Computed values

At the r2SCAN+rVV10+SOC level, La3Cd4 (Immm) (remark: doubtful: it includes the strain energy of another functional's geometry) shows an energy of formation of -0.35 eV per atom.